{"compound": "the gas-phase reaction AlMe2Cl(SMe2) → AlMe2Cl + Me2S", "method": "PBE0-D3(BJ)", "remark": "this method missed its lab check", "bond dissociation enthalpy at 298 K [kJ/mol]": 93.9, "reaction entropy at 298 K and 1 bar [J/(mol K)]": 168}
{"compound": "gas-phase reaction Ni(CO)3(PEt3) → Ni(CO)2(PEt3) + CO", "method": "ωB97M-V//PBE0-D3(BJ)", "remark": "this method missed its lab check; unsure, as CCSD(T) disagrees", "bond dissociation enthalpy at 298 K [kJ/mol]": 112.8, "Gibbs energy of reaction at 298 K and 1 bar [kJ/mol]": 60, "Gibbs energy of reaction at 500 K and 1 bar [kJ/mol]": 24, "Gibbs energy of reaction at 700 K and 1 bar [kJ/mol]": -12}